Simulation summary

We ran HSE on a silicon–silicon defect pair (Si_Zr–Si_Zr) in m-ZrO2 (charge -1, spin 1/2, about C1 symmetry, nucleus: Si with 6 O at 1.78 to 1.87 Å, part of the defect, 3.31 Å from the atom with the most spin) (remark: this charge is never the stable one; the isotropic part lacks core polarization) and found that its ²⁹Si Fermi contact term is -93.5 MHz and its anisotropic ²⁹Si hyperfine constant b (A∥ = a + 2b) is -1.58 MHz. When NH2-decorated Ge dangling bond with three Ge back-bonds near the GeO2/Ge(001) interface (1.4 Å deep in Ge, measured from interface 2) is calculated with HISS (remark: one site in one model; the site was built around H, so may be tight; a lower structure may be missing; the passivant also bonds to other atoms; its depth differs with its charge; not checked against measurements), the passivation reaction energy (exothermic negative), exchanging atoms with N2 and H2 gas molecules, Fermi level at mid-gap of germanium is -1.43 eV and the defect passivation energy with NH3 as the reactant and 1/2 H2 as the byproduct (Fermi energy at the center of the germanium bandgap, negative if exothermic) is -0.20 eV. When the gas-phase insertion TiCpCl3 + SiF2 → Ti(SiClF2)CpCl2 is calculated with ωB97M-V//ωB97X-D3(BJ), the Eckart tunnelling correction κ for the highest-energy TS at 100 °C is 1, the Eckart tunnelling correction κ for the highest-energy TS at 200 °C is 1, the Eckart tunnelling correction κ for the highest-energy TS at 300 °C is 1 and the Eckart tunnelling correction κ for the highest-energy TS at 400 °C is 1. When a bismuth dopant on a nitrogen site in Nb4N3 (space group I4/mmm, tetragonal) (most stable of the symmetry-inequivalent sites) is calculated with r²SCAN, the Bi Bader charge is -0.93 e, the μ(Bi) is 0 Bohr magnetons, the trace of the relaxation volume tensor is 24.4 Å³, the minimum Bi-Nb distance is 2.55 Å and the minimum Bi-N distance is 3.09 Å. We ran GGA-PBEsol on SiC (space group P63mc, hexagonal) (WZ, [0001] tension, other σij = 0) and found that its σ_true at 1% tensile strain is 5.26 GPa, its σ_true at 2.5% tensile strain is 12.8 GPa, its σ_true at 5% tensile strain is 24.2 GPa, its σ_true at 7.5% tensile strain is 33.8 GPa, its σ_true at 10% tensile strain is 41.2 GPa and its σ_true at 12.5% tensile strain is 46.2 GPa. When the band of the Mo-Cl stretch of Cl bonded to Mo (one mode per cell) at the reacting site after the step MoO2Cl2 → MoO2Cl* + Cl* on clean (111) surface of platinum (A_cell = 1.1 nm²) is calculated with GGA-PBEsol (remark: not checked against measurements; the product may have lower forms), the infrared band strength per cell for out-of-plane polarisation is 20 km/mol. When the etch step (*Si)GeCl3 + *Si-Cl → *Si-*Si + GeCl4(g), where the two that stay were already bonded before the step (GeCl4 leaving, with a neighbour's Cl; once the site has reacted with 2 HCl) on Si0.5Ge0.5(100)(2×1) with two Cl per dimer (one on each atom) (at the germanium atom originally bound to chlorine at 2.15, 2.15 and 2.15 Å and to silicon at 2.43 Å, with the 2.43 Å bond being cleaved, 1.22 nm² slab model) is calculated with r²SCAN+rVV10 (remark: this method missed its lab check on desorption; includes the strain of a crowded layer; may include the relief of strain in an etched pit; one random arrangement of the alloy), the ΔE_rxn (to separated products) is 1.95 eV. When gaseous BH(NMe2) (name: (dimethylamido)hydridoboron) is calculated with G0W0@ωB97X-D3(BJ)//ωB97X-D3(BJ) (remark: not checked against measurements), the vertical ionization energy from occupied level 7 (counted from the HOMO, degenerate levels as one) is 14.4 eV, the vertical ionization energy from occupied level 8 (counted from the HOMO, degenerate levels as one) is 14.7 eV, the vertical ionization energy from occupied level 9 (counted from the HOMO, degenerate levels as one) is 16.0 eV, the vertical ionization energy from occupied level 10 (counted from the HOMO, degenerate levels as one) is 16.2 eV, the vertical ionization energy from occupied level 11 (counted from the HOMO, degenerate levels as one) is 17.5 eV and the vertical ionization energy from occupied level 12 (counted from the HOMO, degenerate levels as one) is 21.6 eV. When the reaction O-H* + ScCp3 → O-Sc(C5H5)2* + CpH (first ligand exchange) on α-cristobalite SiO2(101) with 4.9 single silanols per nm² (1.63 nm² cell) is calculated with r²SCAN+rVV10 (remark: this method missed its lab check on barriers), the energy barrier relative to the adsorbed reactants is 0.30 eV, the energy of the activated complex with the isolated reactants taken as zero is -0.94 eV, the reverse activation barrier Ea,r with respect to the adsorbed products is 0.73 eV and the overall Ea (max. rise from any state to a later state, incl. desorption) is 0.58 eV. We ran rev-vdW-DF2//r²SCAN+rVV10 on H2O2 on Si(111) whose top Si atoms each carry one Cl (coverage 0.87 per nm², reacted: split into OH2 (unbound) and O (on Si), 1 O-O and 1 O-H bonds opened and 1 O-H bond formed) (remark: not checked against measurements; other products may be lower) and found that its adsorption energy of the reacted state relative to the gas-phase molecule (negative if exothermic) is -4.07 eV. We ran LAK on r²SCAN geometries on an In atom (bonded to 6 O and 1 H; to 6 O without the defect; 1.94 Å from the defect) at interstitial H (charge -1; as H on metal; nearest metals Ga at 1.9 Å, In at 1.9 Å, Ga at 3.0 Å, Ga at 3.2 Å and Ga at 3.5 Å) in amorphous In-Ga mixed oxide with a molar In-to-Ga ratio of 1:5 (remark: such values missed their lab check, which had only other elements; a learned potential made the glass; usually not the lowest form at this charge; the sign means little, as η is near 1) and found that its ¹¹⁵In NMR quadrupolar coupling parameter C_Q is -167 MHz. We ran PBEsol (partly with r²SCAN force constants) + T-matrix and Boltzmann transport on a silver dopant on a gallium site in GaInZnO4 (space group R3m, rhombohedral) (ordered supercell, charge state 0, isotropic average) (remark: the same calculation in r2SCAN missed its lab check; the real, disordered material conducts heat much less well) and found that its lattice thermal conductivity at room temperature for a defect concentration of 1 × 10¹⁷ cm⁻³ is 22.7 W m-1 K-1, its phonon heat conductivity for 1 × 10¹⁸ defects per cubic centimetre at room temperature is 22.6 W m-1 K-1, its κph (T = 300 K, n_def = 1 × 10¹⁹ cm⁻³) is 21.9 W m-1 K-1, its 300 K lattice thermal conductivity at a defect density of 1E20 cm-3 is 18.4 W m-1 K-1 and its 300 K lattice thermal conductivity at a defect density of 1E21 cm-3 is 11.4 W m-1 K-1. When the etch step F2(g) → 2 F (together on a further Ge), with the surface's Ge-Ge parted (the first reaction of F2 near the Ge-Ge dimer bond of (*Ge)2(*GeH)GeF) on (100) germanium with a 2×1 dimer reconstruction and every dimer atom singly H-terminated (1.28 nm² slab model) is calculated with r²SCAN+rVV10 (remark: not checked against measurements; a state is metallic, and so sensitive to the k-mesh; a state may be no true minimum; a structure isn't fully relaxed), the energy of adsorption before reaction (negative = favourable) is -0.09 eV. When a freestanding 1.16-nm-thick (111)-oriented thin film of AlTi (space group P4/mmm, tetragonal) (slab of 5 atomic layers, T = 300 K, current in the [11-2] direction, Miller indices based on the 4-atom cell) is calculated with r²SCAN (remark: not checked against measurements; magnetic here, unlike the bulk, perhaps spuriously), the width-normalized ballistic conductance is 6.92 G₀/nm, the ballistic conductance per unit area is 0.464 ×10¹⁵ S/m², the ratio of ballistic conductance per cross-sectional area to that of the bulk is 0.583, the CRTA conductivity divided by the bulk value at identical τ is 0.536 and the relative contribution of the majority spin channel to the total ballistic conductance is 54 %. We ran optB88-vdW//rev-vdW-DF2 on CpIr(COD)* + O* -> CpIr(cyclo[CH2CH2CHCHCH2CHCHCH])* + OH* on iridium(100) (cod: 1,5-cyclooctadiene) (remark: the same calculation in rev-vdW-DF2 missed its lab check) and found that its Ea relative to separately adsorbed reactants is 1.44 eV. We ran r²SCAN+rVV10 on the reaction O-H* + SiH2(NEt2)2 → O-SiH2(NEt2)* + HNEt2 (first ligand exchange) on hydroxylated anatase TiO2(001), with 4.7 terminal OH per nm² (1.28 nm² cell) (remark: the saddle covers only a later part of the step) and found that its Bader atomic charge Q(Si) of the reacting atom in the transition-state structure is 2.97 e and its Bader atomic charge Q(N) of the reacting atom in the transition-state structure is -1.35 e. When the short-circuited Zr(0001)/Pca2_1-HfO2(001)/Zr(0001) heterostructure (film thickness: 8 cation planes, electrodes: hcp Zr strained to the film, interfaces: abrupt, single domain, P reference: cubic fluorite) is calculated with PBEsol with a finer k-mesh on r²SCAN+rVV10 geometries (remark: the same calculation in HSE06 missed its lab check; the electrode is strained by up to 7.1%; an electrode reconstructed), the electron barrier height for polarization directed away from the interface is 0.92 eV, the electron barrier Φe at the interface with positive bound polarization charge is 1.15 eV, the EF − EV at the interface that the polarisation points away from is 3.47 eV and the p-type SBH (polarization into the interface) is 3.24 eV. When an oxygen–titanium defect pair (O_i–Ti_In) in bixbyite In2O3 (charge +2, spin 1/2, on the In site with 6 O at a mean 2.19 Å, about C1 symmetry, nucleus: In with 6 O at 2.13 to 2.24 Å, 4.94 Å from the atom with the most spin) is calculated with HSE (remark: the isotropic part lacks core polarization), the isotropic part of the ¹¹⁵In hyperfine interaction is -5.38 MHz and the anisotropic ¹¹⁵In hyperfine interaction constant b (A∥ = a + 2b) is 0.46 MHz. We ran harmonic transition-state theory on RPBE//rev-vdW-DF2 on the reaction ScBr3* + SiH3* → ScBr2* + SiH3Br* on Sc/Si-terminated ScSi(010) (axes c < a < b) (remark: no saddle, and the path may rise further) and found that its lg(kf/s⁻¹) at 200 °C, site-normalised, unit coverages is -10.8, its lg(kf/s⁻¹) at 300 °C, site-normalised, unit coverages is -6.9, its lg(kf/s⁻¹) at 400 °C, site-normalised, unit coverages is -4.1 and its log10 of the reverse rate constant in s⁻¹ at 300 °C, per site at unit coverages is 8.3. When the reaction Hf* + 4 F* + 4 HBr(g) → Hf vacancy + HfBr4(g) + 4 HF(g) at a top Hf atom (originally bonded to 6 F) on amorphous form of HfOF2 (A = 1.39 nm² per surface cell) is calculated with ωB97M-V//r²SCAN+rVV10 (remark: r2SCAN+rVV10 missed its lab check on which materials etch; one site of one small amorphous model), the overall reaction energy, normalized per atom removed is 3.83 eV. We ran DD-RSH-CAM on a nickel dopant on a barium site in rhombohedral TiBaO3 (space group R3m, rhombohedral) (remark: this method missed its lab check) and found that its most positive stable charge state is 2 e. When P bound to the Si vacancy in TiSi2 (space group Cmcm, orthorhombic) (energetically preferred Si site, 2 Si and 6 Ti in the coordination shell of P) is calculated with r²SCAN, the P Bader charge is -1.46 e and the volume of the P atom's Bader basin is 18.7 Å³. We ran LAK on r²SCAN geometries on an O atom (bonded to 2 Ga and 1 Zn; 3.90 Å from the defect) at an O vacancy holding one H (charge -1; as H on metal; the missing O was bonded to 1 Ga and 2 Zn; nearest metals Zn at 1.3 Å, Zn at 2.0 Å, Ga at 2.7 Å, Ga at 3.2 Å and Ga at 3.4 Å) in amorphous Ga-Zn oxide (Ga:Zn = 1:2) (remark: such values missed their lab check; a learned potential made the glass; metals trap two of the electrons, and in HSE06 such forms are almost never as stable as charge +1) and found that its ¹⁷O quadrupolar coupling constant C_Q is 4.69 MHz. When Sb_2 cluster on Ru(0001) fully covered with H occupying the fcc hollow sites (lowest-energy geometry found, no chemical reaction with the support) is calculated with GGA-PBEsol (remark: the same calculation in r2SCAN+rVV10 missed its lab check), the average binding energy per atom of the supported cluster, free-atom reference (positive = bound) is 3.70 eV.